First-principles data

Compound  Space group  Method  Result
InAsO4·H2O  P-1  r2SCAN meta-GGA  electron mass 24° off the [01−1] direction 0.34 mₑ; electron mass 16° off the [1−1−1] direction 0.39 mₑ; electron mass 13° off the [111] direction 0.43 mₑ
Ga₉Rh₂  P2₁/c  r2SCAN meta-GGA  DOS at the Fermi level 0.22 per eV per atom